[r²SCAN+rVV10 and r²SCAN] AgInTeSe (Cc): elastic constant (C46) = -0.8 GPa
[r²SCAN+rVV10 and r²SCAN] Mg2CdSe3 (Cc): elastic constant (C46) = -7.1 GPa
[r2SCAN] La3AlO6 (Cmc2_1): elastic constant (C11) = 195 GPa, elastic constant (C12) = 73.5 GPa, elastic constant (C13) = 92.0 GPa, elastic constant (C22) = 189 GPa, elastic constant (C23) = 93.7 GPa, elastic constant (C33) = 234 GPa
[r2SCAN] Zr2Ni2InSb (I-42d): elastic constant (C11) = 251 GPa, elastic constant (C12) = 69.1 GPa, elastic constant (C13) = 70.1 GPa, elastic constant (C33) = 246 GPa, elastic constant (C44) = 69.8 GPa, elastic constant (C66) = 70.3 GPa
[r2SCAN] V2WO8 (Cm): elastic constant (C11) = 297 GPa, elastic constant (C12) = 118 GPa, elastic constant (C13) = 66.1 GPa, elastic constant (C22) = 305 GPa, elastic constant (C23) = 60.2 GPa, elastic constant (C33) = 62.9 GPa
[r²SCAN+U] LaCoSeO6 (P312): elastic constant (C11) = 294 GPa, elastic constant (C12) = 135 GPa, elastic constant (C13) = 105 GPa, elastic constant (C33) = 238 GPa, elastic constant (C44) = 63.6 GPa, elastic constant (C15) = -30.7 GPa
[r²SCAN and HSE06] BaVS3 (barium vanadium sulfide) (Cc): elastic constant (C44) = 18.6 GPa, elastic constant (C55) = 13.8 GPa, elastic constant (C66) = 24.9 GPa, elastic constant (C15) = 8.1 GPa, elastic constant (C25) = 1.8 GPa, elastic constant (C35) = 7.9 GPa
[r2SCAN] MgZnS2 (R3m): elastic constant (C11) = 111 GPa, elastic constant (C12) = 49.0 GPa, elastic constant (C13) = 42.0 GPa, elastic constant (C33) = 122 GPa, elastic constant (C44) = 21.5 GPa, elastic constant (C14) = -10.1 GPa
[r²SCAN+rVV10 and r²SCAN] ordered CdTe0.75Se0.25 (Pmm2): elastic constant (C11) = 67.9 GPa, elastic constant (C12) = 27.8 GPa, elastic constant (C13) = 39.7 GPa, elastic constant (C22) = 68.3 GPa, elastic constant (C23) = 39.7 GPa, elastic constant (C33) = 55.0 GPa
[r2SCAN] BaAg2SnS4 (I222): elastic constant (C11) = 93.5 GPa, elastic constant (C12) = 36.4 GPa, elastic constant (C13) = 28.5 GPa, elastic constant (C22) = 46.4 GPa, elastic constant (C23) = 22.8 GPa, elastic constant (C33) = 50.5 GPa
[r2SCAN] Li2SrSiO4 (lithium strontium orthosilicate) (P3_121): elastic constant (C11) = 170 GPa, elastic constant (C12) = 53.6 GPa, elastic constant (C13) = 55.1 GPa, elastic constant (C33) = 202 GPa, elastic constant (C44) = 63.4 GPa, elastic constant (C14) = 8.3 GPa
[r2SCAN] CuAlGeS4 (I-4): elastic constant (C11) = 74.3 GPa, elastic constant (C12) = 28.2 GPa, elastic constant (C13) = 44.8 GPa, elastic constant (C33) = 84.9 GPa, elastic constant (C44) = 45.0 GPa, elastic constant (C66) = 36.5 GPa
[r2SCAN] HfOSe (P213): elastic constant (C11) = 215 GPa, elastic constant (C12) = 104 GPa, elastic constant (C44) = 65.3 GPa
[r2SCAN] NaScP2S6 (Fdd2): elastic constant (C44) = 14.5 GPa, elastic constant (C55) = 4.9 GPa, elastic constant (C66) = 12.4 GPa
[r2SCAN] CuAlSeS (Cc): elastic constant (C11) = 131 GPa, elastic constant (C12) = 39.2 GPa, elastic constant (C13) = 66.5 GPa, elastic constant (C22) = 131 GPa, elastic constant (C23) = 66.8 GPa, elastic constant (C33) = 111 GPa
[r²SCAN+rVV10 and r²SCAN] ordered InSb0.5P0.5 (I-42d): elastic constant (C11) = 81.5 GPa, elastic constant (C12) = 44.7 GPa, elastic constant (C13) = 45.3 GPa, elastic constant (C33) = 80.1 GPa, elastic constant (C44) = 37.2 GPa, elastic constant (C66) = 35.9 GPa